Formula; Case; Method; Remark; ΔV (top vacuum − bottom vacuum) [mV]
bilayer of GaSe-type GaInSe2 (Se-In-Ga-Se from the bottom) on ZrSe2 in AbC CbbC stacking; stacking written from the bottom layer up, anion sites capitalized, lattice mismatch fully accommodated by strain; optB86b-vdW; not checked against measurements; 367.1
bilayer of WSiGeN4 (N-Si-N-W-N-Ge-N from the bottom) on MoSi2N4 in AbBcBbA CbBaBbC stacking; stacking written from the bottom layer up, anion sites capitalized, lattice mismatch fully accommodated by strain; HSE06-D3(BJ) on r2SCAN+rVV10 geometries; not checked against measurements; -561.6